{"formula": "C14H24CoN2O15P4", "sg": "C2/c", "xc": "r2SCAN+rVV10", "theoretical density [g/cm3]": 1.908, "mean nearest-neighbour (NN) spacing [Å]": 1.172, "cell angle beta (conventional cell) [deg]": 90.72}